compound	space group	case	method	remark	result
monoclinic Cu$_{2}$InAlO$_{4}$	C2/m	+0.8% uniaxial strain along [010]	LDA	-	strain energy E$_{s}$ 0.340 meV/atom; applied uniaxial stress (σ > 0 for tension) 1.416 GPa
NiAgCu2	I-4m2	-2.4% uniaxial strain along [110]	EAM (force field)	-	strain energy E$_{s}$ 1.927 meV/atom; applied uniaxial stress (σ > 0 for tension) -2.168 GPa
WMo7	P2/m	+1.6% biaxial strain in the (100) plane, other dimensions held	EAM (force field)	-	strain energy E$_{s}$ 15.09 meV/atom; average in-plane normal stress (+ tensile, − compressive) 9.272 GPa
hexagonal PF$_{5}$	P6$_{3}$/mmc	+6.75% shear strain between [1-100] and [0001]	SevenNet-l3i5+D3(BJ) (machine-learned potential)	-	strain energy E$_{s}$ 0.495 meV/atom; τ 0.165 GPa
GaN	-	-0.75% biaxial strain in the (0001) plane	vdW-DF2	-	strain energy E$_{s}$ 1.622 meV/atom; average in-plane normal stress (+ tensile, − compressive) -2.824 GPa
HfIr3Rh3As4	Amm2	-1% biaxial strain in the (100) plane	MACE-MPA-0 (machine-learned potential)	-	strain energy E$_{s}$ 1.747 meV/atom; average in-plane normal stress (+ tensile, − compressive) -1.798 GPa
orthorhombic ZrSi$_{2}$O$_{6}$	C222	+4.5% biaxial strain in the (001) plane	CHGNet 0.3.0 (machine-learned potential)	-	strain energy E$_{s}$ 16.15 meV/atom; average in-plane normal stress (+ tensile, − compressive) 3.339 GPa
Ti3AlC2	P63/mmc	-3% biaxial strain in the (0001) plane	r2SCAN	-	strain energy E$_{s}$ 32.51 meV/atom; average in-plane normal stress (+ tensile, − compressive) -14.26 GPa
wurtzite GaAs	P63mc	+0.75% uniaxial strain along [0001]	bond-order (force field)	-	strain energy E$_{s}$ 0.465 meV/atom; applied uniaxial stress (σ > 0 for tension) 0.882 GPa
monoclinic RuPtGeSi	P2$_{1}$	-1.5% biaxial strain in the (010) plane	MACE-MPA-0+D3(BJ) (machine-learned potential)	-	strain energy E$_{s}$ 4.492 meV/atom; average in-plane normal stress (+ tensile, − compressive) -3.498 GPa
monoclinic Mn$_{2}$Fe$_{2}$Co	Cm	+3.6% biaxial strain in the (001) plane	MEAM (force field)	-	strain energy E$_{s}$ 13.13 meV/atom; average in-plane normal stress (+ tensile, − compressive) 3.372 GPa
tetragonal LiOH	P4/nmm	+2% biaxial strain in the (001) plane	PET-OMat-S+D3(BJ) (machine-learned potential)	-	strain energy E$_{s}$ 1.706 meV/atom; average in-plane normal stress (+ tensile, − compressive) 1.423 GPa
tetragonal Li$_{2}$Fe$_{2}$PAs	P4mm	+2% biaxial strain in the (110) plane	MACE-MPA-0 (machine-learned potential)	-	strain energy E$_{s}$ 4.819 meV/atom; average in-plane normal stress (+ tensile, − compressive) 2.559 GPa
trigonal GeBi$_{3}$SbTe$_{7}$	P3m1	+2.4% biaxial strain in the (0001) plane	rev-vdW-DF2	-	strain energy E$_{s}$ 7.457 meV/atom; average in-plane normal stress (+ tensile, − compressive) 1.478 GPa
CsK3Cl4	Pm-3m	+0.8% biaxial strain in the (001) plane	CHGNet 0.3.0 (machine-learned potential)	-	strain energy E$_{s}$ 0.539 meV/atom; average in-plane normal stress (+ tensile, − compressive) 0.290 GPa
FeB-type MnB	Pnma	+1.5% biaxial strain in the (001) plane	PBEsol	doubtful	strain energy E$_{s}$ 6.307 meV/atom